Computed values

WSeS (P-6m2) by r²SCAN+rVV10 => mean linear thermal expansion at 300 K 7.2 ppm/K, mean linear thermal expansion from 300 to 1000 K 7.7 ppm/K, fully quasi harmonic thermal expansion at 300 K 7.6 ppm/K, mean Gruneisen parameter at 300 K 0.45, thermal pressure at 300 K 0.85 MPa/K, zero point swelling 0.31 % of volume